DFT results

compound; space group; theory; remark; result
Cd31RhSe8Te24; Cmm2; r2SCAN+rVV10; -; calculated band gap 0.71 eV
Al6O; P3m1; r2SCAN+rVV10; -; "mean surface energy of the equilibrium shape 1.13 J/m²; share of the equilibrium shape on its main form of face 28 %; flatness of the equilibrium shape 1.21; sphericity of the equilibrium shape 0.90; formation energy of a 5 nm particle -0.595 eV per atom"
Al3Mo4O20U; P-1; r²SCAN; the magnetic order is undecided; "largest atomic moment 0.73 μB; magnetisation 0.00 T; lead of parallel spins over the best other order -1 meV per magnetic atom"
CsTe3Th2; P4/mmm; r²SCAN; -; energy of formation -1.34 eV per atom